| Formula | Space group | System | Functional | Remark | Result |
|---|---|---|---|---|---|
| bare (110) face of GaAs | - | C atom (bonded to 3 H and C; one of 3 alike) of intact adsorbed GaEt3, adsorbed at a surface density of 0.74 × 10¹⁴ per cm² | PBEsol ΔSCF on r2SCAN+rVV10 geometries | not checked against measurements; at best metastable, as a reacted form is lower | C 1s XPS chemical shift vs. C bonded to 3 H and one C in gaseous TEGa -1.27 eV |
| surface decomposition of AlFI* to AlF* + I* on the Al termination of Ni2Al3(10-11) | - | - | RPBE//rev-vdW-DF2 | - | barrier height from the adsorbed reactant to the transition state 0.51 eV |
| amorphous LaAlO3 | - | reaction Al-O + CH3OH → Al-OCH3 + H-O of one molecule with one Al-O bond, at one 1.78 Å bond picked for a low transition state and for a low product, with the attacked Al bonded to 4 O, and the leaving O to 3 Al and 1 La at angles of 91°, 92° and 175° to the bond | r2SCAN on r2SCAN+rVV10 geometries | not checked against measurements; a learned potential made the glass; the search is unsure in glasses with a metal | E(pre-reaction complex) − E(empty glass) − E(free molecule) 0.56 eV |
| the reaction SiBrCl* → SiCl* + Br* on Si-terminated Mo5Si3(110) | - | - | optB88-vdW//rev-vdW-DF2 | the same calculation in rev-vdW-DF2 missed its lab check | barrier height from the adsorbed reactant to the transition state 0.60 eV |
| zircon-type ZrSiO4 | - | substitutional Cu impurity at the Zr site | r2SCAN with HSE06 band edges | less sure for a partly filled d or f shell; the host's gap may be too narrow; this method missed its lab check | trap level Et − Ev (-1/-2) 2.10 eV; trap depth Ec − Et (-1/-2) 4.34 eV |
| Al(CH3)2Cp adsorbed on Al/Cu-terminated θ-CuAl2(101) | - | - | detailed balance with unit sticking on optB88-vdW//rev-vdW-DF2 | the same calculation in rev-vdW-DF2 missed its lab check on binding energies | log10 k_des (s⁻¹) at 200 °C 4.5; log10 k_des (s⁻¹) at 300 °C 6.8; log10 k_des (s⁻¹) at 400 °C 8.3 |
| dissociation of adsorbed RhO(CH2CHCHCH2) into adsorbed Rh(CH2CHCHCH2) and O on Rh(100) | - | - | RPBE//rev-vdW-DF2 | - | barrier height from the adsorbed reactant to the transition state 0.08 eV |
| abstraction reaction Si(OCH3)4 + NH2 → Si(OCH2)(OCH3)3 + NH3 in the gas phase | - | - | r2SCAN-D4//ωB97X-D3(BJ) | - | molar reaction enthalpy ΔrH at T = 298 K -44.4 kJ/mol |
| a-Ga-Zn-O (cation ratio Ga:Zn = 2:1) | - | Ga atom (bonded to 4 O; 3.62 Å from the defect) at an O vacancy holding one H (charge +1; as H on metal; the missing O was bonded to 3 Ga; nearest metals Ga at 1.7 Å, Ga at 2.1 Å, Ga at 3.0 Å, Ga at 3.0 Å and Zn at 3.1 Å) | r2SCAN | not checked against measurements; a learned potential made the glass; without the cell's charged background, about 0.2 eV higher per unit of positive charge; with the core hole its sign may differ | initial-state Ga 1s core-level binding energy shift relative to the Ga average in the defect-free film 0.19 eV; initial-state chemical shift of the Ga 1s XPS binding energy from the same atom's defect-free value -0.10 eV |
| near-interface B_Si in the Si3N4/Si(001) system | - | z = 0.7 Å into Si, with z = 0 at interface 1 | HISS | one site in one model; includes a wider rearrangement of the stack; the same calculation in HSE06 missed its lab check | Et − Ev (+1/0), Si 0.50 eV; Et − Ev (0/-1), Si 0.75 eV |
| the gas-phase protolysis SiCl2(CH3)(N(CH3)2) + HCl → SiCl3N(CH3)2 + CH4 | - | - | CCSD(T)//ωB97X-D3(BJ) | the same calculation in ωB97M-V missed its lab check on activation energies | singlet TS enthalpy relative to isolated reactants (T = 298 K) 199.1 kJ/mol |
| amorphous indium gallium zinc oxide with an atomic ratio of In:Ga:Zn = 3:2:1 | - | O atom (bonded to 2 In, 1 Ga and 1 Zn at 1.91 to 2.24 Å), pristine, quenched model 4 | LAK on r2SCAN geometries | such values missed their lab check; a learned potential made the glass | ¹⁷O quadrupole coupling constant (C_Q) 3.10 MHz |
| second transition state in the aqueous cleavage of the Sn-N bond of Sn(OH)3-NHSn(OH)3 (a cluster model of the oxidised surface of a nitride of Sn) by HF | - | 3 further explicit waters, etchant at 1 mol/L, a path on which the metal first binds the new group; at this point: Sn-N breaks and H transfer | B3LYP-D4/C-PCM | - | Sn–N distance to the leaving group 3.173 Å; imaginary frequency magnitude 123 cm^-1 |
| antimony-doped Zn2SnO4 (P4122) with Sb substituting on 6.25% of Sn sites (7.7×10²⁰ cm⁻³) | - | periodic charge-neutral doping, pristine r2SCAN lattice constants, SOC not included | LAK on r2SCAN geometries | not checked against measurements | root-mean-square matrix element for electron scattering by dopants, multiplied by the cell volume, at wavevector transfer 0.63 Å⁻¹ and 1.11 eV from the band edge 84 eV Å³ |
| titanium aluminum carbide Ti2AlC | #194 | vacancy-mediated Cd diffusion, Al-site substitutional–vacancy pair, vacancy also on the Al site | RPBE on r2SCAN geometries | not checked against measurements; activation energies built on it missed their lab check | in-plane migration barrier, (001) plane 0.80 eV; highest saddle-point energy for solute jumps, relative to the most stable solute–vacancy pair 0.54 eV |
| the gas-phase ligand exchange Hf(N(CH3)2)4 + Al(CH3)2Cl → Hf(N(CH3)2)3Cl + Al(N(CH3)2)(CH3)2 | - | - | ωB97X-D3(BJ) | - | length of the newly formed Hf–Cl bond in the first product 2.41 Å; first-product Mayer bond order for the newly created Hf–Cl bond 1.01; partial atomic charge (Hirshfeld) on Hf in product 1 0.65 e; Al-N bond length in the second product (bond formed by the reaction) 1.78 Å; BO_Mayer(Al–N) of the new bond in product 2 1.14; partial atomic charge of aluminum in the second product (Hirshfeld method) 0.57 e |